With LDA, we obtain for L12 AlCu3 (P = 3 GPa) (remark: without LO-TO splitting) a highest-frequency Γ mode without LO–TO splitting of 321 cm^-1.
With LDA, we obtain for rhombohedral CdMg2S2Se in #160 (P = 2 GPa) a calculated E_gap of 1.43 eV.
Calculations on CsYIn2Br6 in R3 with PBEsol yield a static dielectric constant ε0 of 11.1.
With PBEsol, we obtain for monoclinic Ba2SnPbO6 in #12 (remark: doubtful) a mean electronic dielectric constant ε∞ of 6.524 and a mean long-wavelength refractive index of 2.554.
Calculations on TeSe2 in C2 with HSE06+D3(BJ) yield a V/N of 26.7 Å³/atom.
Measurements on MgAs4 (P41212) find a formation enthalpy of -126 kJ/mol (298 K). With HSE06, we obtain for monoclinic MgAs4 in #14 a formation energy of -0.30 eV/atom.
With LDA, we obtain for SrCaPt3Zn in R3m (-0.75% uniaxial strain along [1-100]) an average DOS within approximately ±0.2 eV of the Fermi level of 0.272 states/eV per atom, a ΔE vs. the undeformed cell of 0.552 meV/atom and a stress along the uniaxial loading direction (positive for tension) of -1.318 GPa.
Calculations on CaLaRhPt in Amm2 with HSE06 yield a V/N of 23.4 Å³/atom.
Calculations on La4SnSe3 in I4/mmm with HISS yield a wavenumber of the lowest-lying optical phonon at the Brillouin zone centre (negative if imaginary) of 69.44 cm^-1.
With PET-OMat-S (machine-learned potential), we obtain for TiHf in Pmma a formation energy of 0.03 eV/atom.
Calculations on trigonal Ga3AlP2Sb2 in #156 with WC yield a V/N of 24.6 Å³/atom.
Calculations on tetragonal BeCd2STe2 in #119 with rSCAN yield a V/N of 27.5 Å³/atom.
Calculations on Ta3Ge5As in C2 with r2SCAN yield a bulk modulus B of 160 GPa.
With HSE06, we obtain for rhombohedral LaCu2Al in #166 a calculated E_gap of 0.00 eV.
With PBEsol, we obtain for tetragonal Ca4PbTe5 in #139 (applied [100]–[001] shear of +5.4%) a wavenumber of the lowest-lying optical phonon at the Brillouin zone centre (negative if imaginary) of 26.63 cm^-1.
Calculations on trigonal Sn4Si3C in #156 (+1.5% biaxial strain parallel to (0001)) with GFN1-xTB (tight binding) yield a ΔE vs. the undeformed cell of 2.508 meV/atom and an average in-plane stress (tensile positive) of 1.250 GPa.